Task: estimate the r2SCAN on HSE06 geometries result for the vacancy–O complex (V_Si–O_i) in silicon-I (charge -1, spin 1/2, about C2v symmetry, nucleus: Si with 4 Si at 2.35 to 2.36 Å, 3.94 Å from the atom with the most spin, mean of 4 alike).
Answer: net spin on the atom (in its Voronoi cell) 0.018 electrons

Task: estimate the HSE06 hybrid DFT result for the B–F complex (B_Si–F_i) in alpha-quartz silicon dioxide (P3221) (charge -1, spin 1/2, about C1 symmetry, nucleus: Si with 1 F at 1.64 Å and 4 O at 1.64 to 1.85 Å, 1.66 Å from the atom with the most spin).
Answer: net spin on the atom (in its Voronoi cell) -0.012 electrons, net s spin on the atom (in its PAW sphere) -0.006 electrons, net p spin on the atom (in its PAW sphere) -0.006 electrons and net d spin on the atom (in its PAW sphere) 0.002 electrons

Task: estimate the r2SCAN on HSE06 geometries result for the P–vacancy complex (P_C–V_C) in 4H-silicon carbide (4H polytype, charge 0, spin 1/2, on the hexagonal site of C and the quasi-cubic site of C, about Cs symmetry, nucleus: C with 4 Si at 1.88 to 1.92 Å, 1.92 Å from the atom with the most spin, mean of 2 alike) (remark: this charge is never the stable one).
Answer: net spin on the atom (in its Voronoi cell) 0.074 electrons

Task: estimate the r2SCAN on HSE06 geometries result for Ru in an interstitial position in monoclinic hafnium dioxide (P21/c) (charge +2, spin 1, about Ci symmetry, nucleus: Ru with 4 O at 2.00 Å and 2 Hf at 2.56 to 2.57 Å, part of the defect and with the most spin) (remark: the ground state is unsure).
Answer: net spin on the atom (in its Voronoi cell) 1.592 electrons

Q: What does HSE06 hybrid DFT give for the O–P complex (O_N–P_Si) in beta-silicon nitride (charge -1, spin 1/2, on the N site with 3 Si at a mean 1.73 Å, about C1 symmetry, nucleus: Si with 4 N at 1.73 to 1.76 Å, 2.99 Å from the atom with the most spin) (remark: this charge is never the stable one)?
A: The net spin on the atom (in its Voronoi cell) is 0.008 electrons, the net s spin on the atom (in its PAW sphere) is 0.004 electrons, the net p spin on the atom (in its PAW sphere) is 0.003 electrons and the net d spin on the atom (in its PAW sphere) is 0.001 electrons.